First-principles data

## rhombohedral KRhO2 in R3m
GGA-PBEsol results
m_e*: 1.27 m_0

## MgSe in R3m
HISS results
calculated electronic band gap: 4.09 eV
lab value: MgSe (zinc blende, F-43m): band gap 4.05 eV (300 K)

## tetragonal ZrAuAg2 in I-4m2
EAM (force field) results
remark: doubtful: it relaxed to a cell whose proportions differ from the given one's by over 8%
min. optical phonon freq. at Γ (imag. as negative): 101.8 1/cm

## cubic NaLiAgSb in F-43m
TASK results
m_e*: 0.11 m_0

## tetragonal LaRu2Si2N in I4/mmm, -3% uniaxial strain along [110]
PET-OMat-S (machine-learned potential) results
V/N: 16.0 Å³/atom

## cubic NbVMo2 in F-43m
PET-OMAD-S (machine-learned potential) results
K_0: 208 GPa

## zincblende boron phosphide, -1.2% biaxial strain in the (111) plane
r²SCAN results
calculated electronic band gap: 1.35 eV
lab value: unstrained BP (adamantine, F-43m): band gap 2.0 eV (300 K)

## orthorhombic Hf2RuTiO8 in Cmmm
r²SCAN results
V/N: 11.5 Å³/atom